compound, symmetry, system, functional, mean distance to the nearest neighbour [Å], distance between the film's outermost nuclei [Å], shortest distance between two atoms [Å]
(010) AuAg3 surface, C2/m, 7.2 Å slab, DFT (r2SCAN), 2.823, 5.668, 2.794